Computed values

DFT (r2SCAN) run on calcium cobalt germanide CaCoGe₂ (#63) finished: number of electrons in occupied 3d states per Co atom = 8.1, band center ε_3d − E_F of occupied Co states = -1.51 eV, number of electrons in occupied 4s states per Ge atom = 1.5, band center ε_4s − E_F of occupied Ge states = -8.83 eV, number of electrons in occupied 4p states per Ge atom = 3.2, band center ε_4p − E_F of occupied Ge states = -3.09 eV
DFT (r2SCAN) run on La-Pt-In compound La₅Pt₂In (#140) (remark: metallic, and in good metals electrons carry most of the heat) finished: bulk-to-shear modulus ratio = 3.85, v_l = 2.81 km/s, v_t = 1.24 km/s, Debye sound velocity v_D = 1.40 km/s, θ_D = 134 K, minimum lattice contribution to the thermal conductivity = 0.30 W/m·K